| formula | symmetry | method | lattice constant a [Å] | lattice constant c [Å] |
|---|---|---|---|---|
| La-Cu-Bi compound La₅Cu₂Bi | I4/mcm, no. 140 | r2SCAN meta-GGA | 8.419 | 13.55 |